First-principles data

According to DFT (r2SCAN), ScTi7Al24 (P4/mmm) has a magnetic moment of 0.00 Bohr magnetons per atom.

According to hybrid DFT (HSE06), orthorhombic CuCdAlTe3 (#20) has a magnetic moment of 0.00 Bohr magnetons per atom.

According to DFT (r2SCAN), monoclinic LiGeTaO5 (#14) has a magnetic moment of 0.00 Bohr magnetons per atom.

According to r²SCANh, PbZn7Ga16Ge8N32 (I-42m) has a magnetic moment of 0.00 Bohr magnetons per atom.

At the r²SCAN+rVV10 level, orthorhombic Ta6W5Ir (#71) shows a magnetic moment of 0.00 Bohr magnetons per atom.

According to DFT (r2SCAN), triclinic Sr7MgAl16Si16O64 (#1) has a magnetic moment of 0.00 Bohr magnetons per atom.

According to DFT (r2SCAN), tetragonal LiAg14In (#139) has a magnetic moment of 0.00 Bohr magnetons per atom.

At the r²SCAN+D4 level, Zr2PTe2 (R-3m) shows a magnetic moment of 0.00 Bohr magnetons per atom.

According to DFT (r2SCAN), rhombohedral Ti2AsTe2 (#166) has a magnetic moment of 0.00 Bohr magnetons per atom.

According to r²SCANh, Al6C3N2 (R-3m) has a magnetic moment of 0.00 Bohr magnetons per atom.

According to DFT (r2SCAN), HfCoP (Pnma) has a magnetic moment of 0.00 Bohr magnetons per atom.

According to r²SCAN+D4, monoclinic LiC6O5N2H5 (#11) has a magnetic moment of 0.00 Bohr magnetons per atom.

According to DFT (r2SCAN), Sr3MnRuO7 (I4mm) (remark: the magnetic order is undecided) has a magnetic moment of 0.00 Bohr magnetons per atom.

At the r²SCAN+U level, orthorhombic Cr5O12 (#60) shows a magnetic moment of 0.00 Bohr magnetons per atom.

At the DFT (r2SCAN) level, orthorhombic Nb7Si8O28(AsO4) (#42) (remark: the magnetic order is undecided) shows a magnetic moment of 0.04 Bohr magnetons per atom.

According to r²SCAN+rVV10, hexagonal Bi3OSe3 (#176) has a magnetic moment of 0.00 Bohr magnetons per atom.

At the r²SCAN+rVV10 level, orthorhombic AgMgGaSe3 (#20) shows a magnetic moment of 0.00 Bohr magnetons per atom.

At the r²SCAN+rVV10 level, K2LiAlP2 (Ibam) shows a magnetic moment of 0.00 Bohr magnetons per atom.

At the r²SCAN+rVV10 level, Cu16Mg7MnSn8Te32 (I-42m) (remark: the magnetic order is undecided) shows a magnetic moment of 0.08 Bohr magnetons per atom.

At the DFT (PBEsol) level, hexagonal LaRu3B2 (#191) shows a magnetic moment of 0.00 Bohr magnetons per atom.

According to hybrid DFT (HSE06), delafossite CuGaO2 has a magnetic moment of 0.00 Bohr magnetons per atom.

According to DFT (r2SCAN), In3SbSe2 (Immm) has a magnetic moment of 0.00 Bohr magnetons per atom.

At the DFT (r2SCAN) level, monoclinic Cu6Al5 (#8) shows a magnetic moment of 0.00 Bohr magnetons per atom.

At the r²SCAN+rVV10 level, 3R-MoS2 (#160) shows a magnetic moment of 0.00 Bohr magnetons per atom.